DFT results

- rhombohedral RbCd4As3 in R-3m, rhombohedral: r2SCAN + spin-orbit coupling (remark: The undoped crystal's own electrons and holes change the coefficient by 10 μV/K or more up to 10¹⁹ per cm³ at 300 K, up to 10²⁰ at 600 K and up to 10²⁰ at 900 K, and the second set's often at heavier doping and lower temperature too. Those values, of which some even have their sign reversed, hang on the gap, and on giving electrons and holes the same relaxation time. r2SCAN usually makes a gap too narrow) undoped Seebeck coefficient (300 K) -96 μV/K, undoped Seebeck coefficient (600 K) -80 μV/K, undoped Seebeck coefficient (900 K) -69 μV/K